First-principles data

According to HSE06+SOC, electrons in the conduction band of InLaTe2 in Amm2 has a maximum power factor per unit relaxation time (PF/τ) at 300 K of 12 ×10¹⁰ W/(m K² s), a maximum power factor per unit relaxation time (PF/τ) at 600 K of 30 ×10¹⁰ W/(m K² s) and a maximum power factor per unit relaxation time (PF/τ) at 900 K of 58 ×10¹⁰ W/(m K² s).
According to HSE06+SOC, holes in the valence band of beta-V2Zn2O7 has a maximum power factor per unit relaxation time (PF/τ) at 300 K of 15 ×10¹⁰ W/(m K² s), a maximum power factor per unit relaxation time (PF/τ) at 600 K of 36 ×10¹⁰ W/(m K² s) and a maximum power factor per unit relaxation time (PF/τ) at 900 K of 45 ×10¹⁰ W/(m K² s).